At the transition-state theory on optB88-vdW//r2SCAN+rVV10 level, RuO4 adsorbed on a full inhibitor layer of 1,3-dimethylimidazol-2-ylidene (bound by IMe + H* → C5H9N2*; 0.7 per nm²) on amorphous SiO$_{2}$ with 4.1 OH/nm² (1.45 nm² periodic slab model) (remark: not checked against measurements; one patch of a glass that a learned potential made; the slab has a lower form; with estimated vibrations) shows an Arrhenius parameter E$_{a}$ of molecular desorption at 250 °C of 0.55 eV, a log10 of the molecular desorption rate constant in s⁻¹ at 150 °C of 8.8, a log10 of the molecular desorption rate constant in s⁻¹ at 250 °C of 10.1 and a log10 of the molecular desorption rate constant in s⁻¹ at 350 °C of 10.9.